Cl-Si(100) surface (2×1, 1 Cl on each dimer atom), etch step (*Si)2(*SiCl)SiCl → the surface without it + SiCl2(g) (SiCl2 leaving, with its neighbour's Cl; biaxially strained by -2%), 1.14 nm² cell by r2SCAN+rVV10 (remark: for the first to leave a perfect terrace) -> change in outward dipole moment per cell after the reaction step and removal of any gaseous product, relative to the surface before the step 0.06 e Å
amorphous SiO2 surface with 1.4 free OH/nm², etch step (*O)3SiF + HF(g) + HF(g) → (*O)2SiF2 + *OH + HF(g) (HF breaking the Si-O back bond, with a second HF as the proton's relay), at the Si that starts bonded to F at 1.58, O at 1.63, O at 1.63 and O at 1.65 Å, whose 1.65 Å bond breaks, 1.45 nm² cell by r2SCAN+rVV10 (remark: one patch of a glass that a learned potential made; one site of one small amorphous model; other bonds change too; the surface is metastable, as it has a lower form) -> Δμz per cell (TS − initial surface, z pointing out of the surface) -0.01 e Å, highest occupied energy level of the slab relative to vacuum after the reaction step and removal of any gaseous product -7.82 eV, E_LUMO − E_vac of the slab (after the step, any gaseous product desorbed) -1.98 eV, change in outward dipole moment per cell after the reaction step and removal of any gaseous product, relative to the surface before the step -0.02 e Å